Computed values

## rutile tin(IV) oxide (P4_2/mnm), yttrium incorporated on the tin sublattice, charge +1, spin 1, about C2v symmetry, nucleus: Sn with 6 O at 1.99 to 2.16 Å, 2.16 Å from the atom with the most spin, mean of 2 alike
HSE results
remark: the isotropic part lacks core polarization
A(¹¹⁹Sn) principal value (smallest in magnitude): 52.3 MHz
intermediate-magnitude principal value of the ¹¹⁹Sn hyperfine tensor: 55.8 MHz
largest-magnitude principal value of the ¹¹⁹Sn hyperfine tensor: 62.5 MHz